With DSH, we obtain for C6Br4O6Ru2 in C2/m, no. 12 (under 2 GPa pressure) a calculated electronic band gap of 4.97 eV.
Calculations on CaTl2Br4 in C2/m with r2SCAN+rVV10 (remark: doubtful: it relaxed to a cell whose proportions differ from the given one's by over 8%) yield a calculated electronic band gap of 3.57 eV.
With mBEEF, we obtain for Cs2LiMoF6 in Fm-3m, no. 225 a calculated electronic band gap of 3.16 eV.
Calculations on V3Mo2 in Fmmm, no. 69 with GGA-PBEsol yield a calculated electronic band gap of 0.00 eV.
Calculations on TlCu3O2 in P2 with r²SCAN yield a calculated electronic band gap of 0.30 eV.
With GGA-PBEsol, we obtain for SrMgGa3 in I-4m2 (on the lattice of SrMgAl3) a calculated electronic band gap of 0.00 eV.
With HSE, we obtain for Y2Ru3Ni in R-3m a calculated electronic band gap of 0.00 eV.
With GGA-PBEsol, we obtain for Ga2AsSb in Cm, no. 8 a calculated electronic band gap of 0.00 eV. Experimentally, GaAs0.5Sb0.5 (alloy, F-43m) has a band gap of 0.81 eV.
With HSE, we obtain for Mg2Sc3AlO8 in R-3m, no. 166 a calculated electronic band gap of 6.07 eV.
With HSE, we obtain for Zn2STe in R3m, no. 160 a calculated electronic band gap of 1.24 eV. Measurements on ZnS0.5Te0.5 (alloy) find a band gap of 2.36 eV.
With mBJ, we obtain for In2Si2O7 in C2/m a calculated electronic band gap of 5.10 eV.
With GW (G0W0 from r2SCAN), we obtain for Cu2InBSe4 in I-4, no. 82 a calculated electronic band gap of 1.31 eV.